Calculated properties

According to HSE06 on r²SCAN geometries, an In atom (bonded to 6 O; 3.78 Å from the defect) at an O vacancy holding one H (charge +1; as H on metal; the missing O was bonded to 3 In; nearest metals In at 2.0 Å, In at 2.2 Å, In at 2.3 Å, Ga at 3.2 Å and Zn at 3.6 Å) in low-density a-InGaZnO$_{4}$ model with ρ = 4.75 g·cm⁻³ (remark: such values missed their lab check, which had only other elements; a learned potential made the glass) has a nuclear quadrupole interaction constant C_Q(¹¹⁵In) of -255 MHz.